DFT results

PBEsol gives YAlCO (space group R-3m, no. 166) a θ_D from the mean sound velocity of 681.9 K. PBEsol predicts that Sc2GaN3 (space group Immm, no. 71) has a θ_D from the mean sound velocity of 740.1 K. PBEsol gives anhydrous magnesium sulfate (space group Cmcm, no. 63) (at 5 GPa) a θ_D from the mean sound velocity of 654.9 K. MACE-MPA-0 (machine-learned potential) predicts that Cs2CdSe2 (space group Ibam, no. 72) has a θ_D from the mean sound velocity of 101.1 K. PBEsol predicts that Zn5NiO6 (space group C2/m, no. 12) has a θ_D from the mean sound velocity of 497.3 K. r2SCAN predicts that SnGe2SiTe8 (space group P-4) (remark: doubtful: it relaxed to a cell whose proportions differ from the given one's by over 8%) has a θ_D from the mean sound velocity of 132.1 K. PBEsol gives YCuOS (space group R-3m, no. 166) a θ_D from the mean sound velocity of 429.6 K. PET-OMat-S (machine-learned potential) gives Sr4MnPdO6 (space group C2/m, no. 12) a θ_D from the mean sound velocity of 413.9 K. HSE06 predicts that SrAgZnGa (space group R3m, no. 160) has a θ_D from the mean sound velocity of 217.9 K. r2SCAN gives InAl5As6 (space group R3, no. 146) a θ_D from the mean sound velocity of 365.1 K. PBEsol gives LuAgF4 (space group P4/mmm, no. 123) a θ_D from the mean sound velocity of 288.4 K. PET-MAD-S 1.6 (machine-learned potential) predicts that Au6Zn2Cu (space group P-1, no. 2) (remark: doubtful) has a θ_D from the mean sound velocity of 151.0 K. GFN1-xTB (tight binding) gives Ge3Si2C (space group I-4m2) a θ_D from the mean sound velocity of 390.2 K. rVV10 gives CdSnS2 (space group P63mc, no. 186) a θ_D from the mean sound velocity of 162.6 K. HSE06 predicts that HfNb5 (space group Cmmm, no. 65) has a θ_D from the mean sound velocity of 216.5 K. PET-OMat-S (machine-learned potential) predicts that CrPdFe2Ni2 (space group Imm2, no. 44) (remark: not the ground state) has a θ_D from the mean sound velocity of 437.5 K.